Calculated properties

DFT-r2SCAN run on Mo [Im-3m], shear plane (110), shear direction [1-10], remaining stresses zero finished: bond length d of the most stretched Mo–Mo pair at a shear strain of 0% = 3.151 Å, bond length d of the most stretched Mo–Mo pair at a shear strain of 1.4% = 3.174 Å, bond length d of the most stretched Mo–Mo pair at a shear strain of 3.5% = 3.208 Å, bond length d of the most stretched Mo–Mo pair at a shear strain of 7% = 3.268 Å, bond length d of the most stretched Mo–Mo pair at a shear strain of 10.5% = 3.329 Å, bond length d of the most stretched Mo–Mo pair at a shear strain of 14% = 3.392 Å